Simulation summary

Calculations on the Ag_Pd defect in PdPb2 (space group I4/mcm, tetragonal) (1-in-8 replacement) with MACE-MPA-0 (machine-learned potential) yield a ΔE_sub of 0.7 eV.

With SevenNet-l3i5 (machine-learned potential), we obtain for O substituting for C in Hf2CH (space group R-3m) (1 in 7) a ΔE_sub of -2.1 eV.

Calculations on Y substituting for Th in BaThBr6 (space group Pmma) (1 in 4) with rVV10 yield a ΔE_sub of 1.9 eV.

Calculations on the Sn_Ge defect in B20 cobalt monogermanide (space group P2_13, cubic) (1-in-16 replacement) with GGA-PBE (remark: doubtful: it includes the strain energy of another functional's geometry) yield a ΔE_sub of 0.8 eV.

With MACE-MPA-0 (machine-learned potential), we obtain for the Pt_Sn defect in NbSnTe4 (space group P2/m, monoclinic) (1-in-4 replacement) (remark: doubtful: it includes the strain energy of another functional's geometry) a ΔE_sub of -0.6 eV.

Calculations on the Hg_Cu defect in CaCuP (space group P6_3/mmc, hexagonal) (1-in-8 replacement) with r²SCAN+SOC (remark: doubtful: it includes the strain energy of another functional's geometry) yield a ΔE_sub of 1.5 eV.

With GGA-PBEsol, we obtain for the Sn_As defect in Al2AsSb (space group P3m1, trigonal) (1-in-9 replacement) a ΔE_sub of 1.6 eV.

With PET-OMat-S+D3(BJ) (machine-learned potential), we obtain for the Al_Si defect (site 3 of 4) in SiO2 (silicon(IV) oxide) (space group P1, triclinic) (1-in-8 replacement) a ΔE_sub of 2.4 eV.